Computed values

r2SCAN run on amorphous InGaZnO4, O atom (bonded to 2 In and 2 Ga; to 1 In and 2 Ga without the defect; 3.16 Å from the defect) at interstitial H (charge -1; as a hydroxyl; nearest metals In at 2.4 Å, Zn at 2.5 Å, Ga at 2.6 Å, Zn at 2.9 Å and In at 3.0 Å) (remark: such values missed their lab check; a learned potential made the glass; the structure isn't a minimum in HSE06; it may ionize in a larger cell; metals trap two of the electrons, and in HSE06 such forms are almost never as stable as charge +1) finished: C_Q (e²qQ/h) of ¹⁷O = -2.51 MHz, η_Q = 0.80